compound; space group; system; method; remark; result
PbMnO3 (lead manganite); P63mc, #186; double counting: following, bands: pbesol, kelvin: 600, wavelength: 633; PBEsol+DMFT at 600 K with no U on the anions, paramagnetic, at long wavelengths; -; long-wavelength refractive index from DMFT 3.04
ordered Ge0.8Si0.2; P41212, #92; -; r2SCAN; -; "shear modulus of elasticity 51 GPa; Young modulus 125 GPa"
1T-tantalum carbosulfide; -; -; r2SCAN; -; V/N 16.6 A^3/atom
CuCd2AlTe4; I-42m; -; r2SCAN; -; "ρ_calc 5.52 g/cc; energy relative to competing phases 15 meV atom⁻¹; crystal binding energy relative to isolated atoms 2.82 eV atom⁻¹"
Ba3LaLu2ScO9; I4mm; -; r2SCAN; -; V/N 16.4 A^3/atom
LaSbSiO6; P-31c, #163; -; r2SCAN; -; "fraction of the positive contribution to thermal expansion canceled by modes with negative Grüneisen parameters at room temperature (r2SCAN) 8 %; fully quasi-harmonic mean linear thermal expansivity at room temperature computed with r2SCAN 3.8 ppm/K"
ordered Mg0.5Hg0.5SnP2; I-4, #82; (103) surface; r2SCAN+rVV10; may be polar; E_surf 0.85 J/m²
Mn6Ti5Ge7O30; P-1, #2; -; r2SCAN+U; -; "shear modulus of elasticity 60 GPa; Young modulus 157 GPa"
LiBaP; P63/mmc, #194; -; HSE06; -; "electron Fermi-surface complexity factor calculated with the HSE06 hybrid functional 5.1; HSE06 electron effective mass along the lightest direction 0.39 m₀; largest principal electron effective mass (HSE06) 0.53 m₀; smallest HSE06 direct gap between the first and second conduction bands near the band edge 0.27 eV; assured Nv*K* for electrons (HSE06) 1.5; assured electron density-of-states effective mass (HSE06) 0.48 m₀"
Au4SiSe4; I-42m, #121; temperature: 900, bands: hse06, carriers: holes, doping: 19; strained cells' stresses (r2SCAN+rVV10); -; AMSET input longitudinal modulus 58 GPa
ordered In0.4Al0.6As; C2, #5; -; r2SCANh; -; "ε∞ 8.98; min ω_opt(Γ) 77 1/cm; top of the phonon spectrum at Γ with the LO–TO correction applied 381 1/cm"
MoOF3 (molybdenum oxytrifluoride); Imm2, #44; -; r2SCAN+U+rVV10; -; "max. atomic moment 0.43 Bohr magnetons; μ_0M_s 0.00 T; FM stabilisation energy against the most favourable competing order -13 meV per magnetic atom"